Simulation summary

Within r2SCAN with spin–orbit coupling, free carriers (electrons) in M-type LuTaO4 is found to have a 600 K Seebeck coefficient when doped to 1e+18 carriers per cubic centimeter of -749 μV K⁻¹, a 600 K Seebeck coefficient when doped to 1e+19 carriers per cubic centimeter of -551 μV K⁻¹, a 600 K Seebeck coefficient when doped to 1e+20 carriers per cubic centimeter of -354 μV K⁻¹ and a 600 K Seebeck coefficient when doped to 1e+21 carriers per cubic centimeter of -167 μV K⁻¹.